Simulation summary

Pt2Ni3TiAl6 [Amm2] (uniaxial strain ∥ [100]: +0.75%) was studied in SevenNet-0 (machine-learned potential) (remark: doubtful: it relaxed to a cell whose proportions differ from the given one's by over 8%), where its energy relative to the unstrained structure equals 0.192 meV per atom and its longitudinal stress in uniaxial tension (+) or compression (−) equals 0.580 GPa.
Cd3Be2STe4 [Cm] (+1.5% shear deformation between [010] and [100]) was studied in DFT-r2SCAN, where its computed E_g (direct) equals 1.611 eV.
Within r²SCAN+rVV10, YGaI2Cl2 [P-1] is found to have a lattice parameter a of 7.816 Å, a unit-cell parameter b of 8.043 Å, a lattice parameter c of 8.354 Å, a theoretical density of 3.824 g/cm3, an average nearest-neighbor distance of 2.814 Å and a smallest first-neighbour distance of gallium of 2.936 Å.
Within DFT-r2SCAN, Ba3Ge4 [Immm] (at 3 GPa) is found to have a density of states within about 0.2 eV of the Fermi energy of 0.443 states/eV per atom.
Within MACE-MPA-0 (machine-learned potential), Ta2Sb2SO [P-1] is found to have a lowest zone-centre optic mode frequency (negative when imaginary) of 48.62 cm-1.
Sr2PdH4 [I4/mmm] was studied in DFT-PBEsol, where its cell volume per atom equals 14.3 Å3/atom.
Within DFT-HSE06, Cd2SnO4 [Fddd] is found to have a computed E_g (direct) of 2.142 eV, a harmonic average of the effective mass of holes over crystal directions of 2.555 m₀ and a median ħω of optical transitions of 8.225 eV.
Within DFT-HSE06, Pb4CdS3Se2 [I4/mmm] is found to have a computed bandgap energy of 0.86 eV.
Within DFT-PBEsol, Y2Pd3ZnSi4 [P-4m2] is found to have a lattice parameter a of 4.068 Å, a lattice parameter c of 10.11 Å, a theoretical density of 6.699 g/cm3 and an average nearest-neighbor distance of 2.539 Å.
Within MS2, CuGaOSe [P3m1] (remark: doubtful: it includes the strain energy of another functional's geometry) is found to have a ΔE_f of -0.57 eV/atom.
Within WC, Zr3O [P6_322] is found to have a density of states within about 0.2 eV of the Fermi energy of 0.726 states/eV per atom.
C2Cl16Si6 [P-1] (under 1.5 GPa pressure) was studied in MS-PBEl, where its computed bandgap energy equals 4.97 eV.
ZrTi2Pt2NiGe3 [Cm] was studied in DFT-r2SCAN, where its cell volume per atom equals 17.3 Å3/atom.
Rb2Si3Te5 [C2/m] was studied in DFT-PBEsol, where its ΔE_f equals -0.28 eV/atom.
Within MACE-MPA-0 (machine-learned potential), Mg5S2SeTe2 [C2/m] is found to have a cell volume per atom of 22.1 Å3/atom.
Within DFT-HSE06, BaNi4O7 [P6_3/m] is found to have a density of states within about 0.4 eV of the Fermi energy of 0.178 states/eV per atom, a spin polarisation of the electronic states near the Fermi level of -99.93 % and a maximum local spin moment of 1.737 μB.
Within HSE12s, Cr2Se2ClI [Pmm2] is found to have a computed bandgap energy of 1.09 eV.
MgRh4In3 [Cmmm] was studied in DFT-PBEsol, where its cell volume per atom equals 15.8 Å3/atom.
Cs2Li4UO6 [P-3m1] was studied in PBEsol+U+D3(BJ), where its cell volume per atom equals 13.9 Å3/atom.
Within SCAN, Au6ZnGa [P-6m2] is found to have a density of states within about 0.2 eV of the Fermi energy of 0.314 states/eV per atom.
Within DFT-PBEsol, Ta4CoRh [F-43m] (remark: not the ground state; doubtful) is found to have a cell volume per atom of 16.8 Å3/atom.
Within DFT-PBEsol, ZnAuSb [P6_3mc] (under biaxial strain of -1.5% in the (0001) plane) is found to have a cell volume per atom of 21.1 Å3/atom.
Within optB86b-vdW, cubic antiperovskite Sr3SnO is found to have a longitudinal sound velocity v_l (polycrystalline) of 4.526 km/s, a transverse elastic wave velocity in the polycrystal of 2.818 km/s and a Debye characteristic temperature from elastic data of 308.8 K.
Within DFT-HSE06, RbPbP [P63mc] is found to have a computed bandgap energy of 0.83 eV.
Within DFT-PBEsol, Ti3NbSi2 [Cmcm] is found to have a ΔE_f of -0.73 eV/atom.
Ba6Pt5O15 [R32] was studied in vdW-DF2, where its ΔE_f equals -1.89 eV/atom.
Within evGW0@r²SCAN, HgSb2SeSCl2 [Cm] (+2% biaxial strain in the (100) plane) is found to have a computed E_g (direct) of 2.501 eV.
SrMgSn2Se4 [Cmmm] (under biaxial strain of +1.5% in the (100) plane) was studied in DFT (LDA), where its cell volume per atom equals 25.4 Å3/atom.
MoOs3 [Pmmn] (under biaxial strain of +1.5% in the (100) plane) was studied in PET-OMAD-S (machine-learned potential), where its cell volume per atom equals 14.5 Å3/atom.
U3O8 [Cmmm] was studied in PBEsol+SOC (remark: doubtful), where its net spin moment equals 0.10 μB/atom.
Within r²SCAN+D3(BJ), C13H9BrN2O2Te [P2_1/c] is found to have a theoretical density of 2.337 g/cm3, an average nearest-neighbor distance of 1.238 Å, a lattice parameter a of 4.095 Å, a unit-cell parameter b of 29.54 Å, a lattice parameter c of 10.25 Å and a conventional unit-cell parameter β of 97.17 °.
Within DFT-r2SCAN, FeCo2Pt5 [Cm] is found to have a net spin moment of 1.18 μB/atom.